Computed values

Within DFT (LDA), a Cu5Mg3(010) slab (Amm2, no. 38) (17.9 Å slab) (remark: doubtful: the k-mesh, or the interpolation on it, may be too coarse) is found to have a density of states within about 0.2 eV of the Fermi level of 0.331 states/eV per atom.

Within r2SCAN+D3(BJ), a two-dimensional (2D) nanosheet of PdSe5Ta2 (Cmcm, no. 63) (1L nanosheet) is found to have a density of states within about 0.2 eV of the Fermi level of 0.161 states/eV per atom.

The (111) surface of NiSi2 (Fm-3m) (15.6 Å film) was studied in RPBE, where its density of states within about 0.2 eV of the Fermi level equals 0.315 states/eV per atom.

Within DFT (LDA), a C2HfTa(110) slab (P4/mmm, no. 123) (9.0 Å slab) is found to have a density of states within about 0.2 eV of the Fermi level of 0.206 states/eV per atom.

CNTi2 (R-3m, no. 166) was studied in DFT-PBE, where its density of states within about 0.2 eV of the Fermi level equals 0.327 states/eV per atom and its mean Fermi velocity equals 6.058 10⁵ m/s.

a MoNi4V(110) slab (C2/m, no. 12) (7.4 Å slab) was studied in DFT-PBE, where its density of states within about 0.2 eV of the Fermi level equals 1.087 states/eV per atom.

Within DFT (LDA), a sheet of NbSe2 (P63/mmc) (2 layers) is found to have a density of states within about 0.2 eV of the Fermi level of 0.864 states/eV per atom.

Within PBE+D3, CdLi (R-3m, no. 166) is found to have a density of states within about 0.2 eV of the Fermi level of 0.360 states/eV per atom and a mean Fermi velocity of 9.763 10⁵ m/s.

A two-dimensional (2D) nanosheet of PbSe3Sn (P3m1, no. 156) (3-layer stack) was studied in rev-vdW-DF2, where its density of states within about 0.2 eV of the Fermi level equals 0.281 states/eV per atom.

Ba2P (R-3m, no. 166) was studied in WC, where its density of states within about 0.2 eV of the Fermi level equals 0.537 states/eV per atom and its mean Fermi velocity equals 3.549 10⁵ m/s.

Within revPBE, an orthorhombic iridium monosilicide(001) slab (12.6 Å slab) is found to have a density of states within about 0.2 eV of the Fermi level of 0.468 states/eV per atom.

Within r2SCAN+rVV10, a MoTaW(100) slab (I4mm, no. 107) (7.9 Å slab) is found to have a density of states within about 0.2 eV of the Fermi level of 1.014 states/eV per atom.

AlCo2Pt (Pmmm, no. 47) was studied in DFT-PBEsol, where its density of states within about 0.2 eV of the Fermi level equals 1.172 states/eV per atom, its mean Fermi velocity equals 2.308 10⁵ m/s, its spin polarisation near the Fermi level equals -62.98 % and its largest spin moment on one atom equals 1.144 μB.

Within DFT-PBEsol, a slab cut parallel to the (001) plane of TiC (titanium monocarbide) (thickness t ≈ 13 Å) is found to have a density of states within about 0.2 eV of the Fermi level of 0.143 states/eV per atom.

The (111) face of Ag (elemental silver) (Fm-3m, no. 225) (21.1 Å slab) was studied in r2SCAN+SOC, where its density of states within about 0.2 eV of the Fermi level equals 0.276 states/eV per atom.

MoNiPt (Imm2, no. 44) was studied in DFT-PBEsol, where its density of states within about 0.2 eV of the Fermi level equals 0.667 states/eV per atom and its mean Fermi velocity equals 4.234 10⁵ m/s.

The (100) face of MoAs2 (molybdenum diarsenide) (C2/m, no. 12) (11.8 Å slab) was studied in DFT (LDA), where its density of states within about 0.2 eV of the Fermi level equals 0.578 states/eV per atom.

Within DFT-PBEsol, Al2CoNi (P4/mmm, no. 123) is found to have a density of states within about 0.2 eV of the Fermi level of 0.575 states/eV per atom and a mean Fermi velocity of 3.845 10⁵ m/s.

a CoFeNi2(110) slab (Pmmm, no. 47) (4.0 Å slab) was studied in DFT-PBEsol, where its density of states within about 0.2 eV of the Fermi level equals 1.011 states/eV per atom, its spin polarisation near the Fermi level equals -60.66 % and its largest spin moment on one atom equals 2.771 μB.

an AgAl2Cu(100) slab (Imm2, no. 44) (8.7 Å slab) was studied in PW91, where its density of states within about 0.2 eV of the Fermi level equals 0.385 states/eV per atom.

a L12 Ga3Lu(111) slab (12.2 Å slab) was studied in DFT-PBE, where its density of states within about 0.2 eV of the Fermi level equals 0.400 states/eV per atom.

Within DFT-PBE, a NiPt5Si3(010) slab (Amm2, no. 38) (16.9 Å slab) is found to have a density of states within about 0.2 eV of the Fermi level of 0.244 states/eV per atom.

an AuInSb2(11-20) slab (R3m, no. 160) (9.0 Å slab) was studied in DFT-PBEsol, where its density of states within about 0.2 eV of the Fermi level equals 0.562 states/eV per atom.

Within DFT-PBE, BiMn2Sb (P-6m2, no. 187) is found to have a density of states within about 0.2 eV of the Fermi level of 0.538 states/eV per atom, a spin polarisation near the Fermi level of 0.78 % and a largest spin moment on one atom of 3.419 μB.

Within r2SCAN+rVV10+SOC, a two-dimensional (2D) nanosheet of HfSTe (P3m1, no. 156) (5-layer stack) is found to have a density of states within about 0.2 eV of the Fermi level of 0.159 states/eV per atom.

a PtRh(101) slab (P4/mmm, no. 123) (6.8 Å slab) was studied in DFT-PBE, where its density of states within about 0.2 eV of the Fermi level equals 2.234 states/eV per atom.

A slab cut parallel to the (100) plane of Fe2Ni3 (~7 Å thick ({211} of the parent cubic lattice), outermost Ni replaced by Co) was studied in DFT-PBE, where its density of states within about 0.2 eV of the Fermi level equals 1.077 states/eV per atom, its spin polarisation near the Fermi level equals -69.80 % and its largest spin moment on one atom equals 2.795 μB.

Within optB86b-vdW, a slab cut parallel to the (010) plane of Al2Ba3Si2 (≈10 Å thick, Ba → La substitution at the outermost Ba sites) is found to have a density of states within about 0.2 eV of the Fermi level of 0.734 states/eV per atom.

Within r2SCAN+SOC, a Pb2Pd(101) slab (I4/mcm, no. 140) (11.3 Å slab) (remark: doubtful) is found to have a density of states within about 0.2 eV of the Fermi level of 0.434 states/eV per atom.

Within DFT (LDA), TiTaWMo (Cmm2) is found to have a density of states within about 0.2 eV of the Fermi level of 1.024 states/eV per atom and a mean Fermi velocity of 4.147 10⁵ m/s.

Within PW91, the (010) surface of W3MoSi8 (Cmmm) (11.8 Å film) is found to have a density of states within about 0.2 eV of the Fermi level of 0.483 states/eV per atom.

Within DFT-PBE, a C54 titanium disilicide(001) slab (Fddd, no. 70) (8.5 Å slab) is found to have a density of states within about 0.2 eV of the Fermi level of 0.759 states/eV per atom.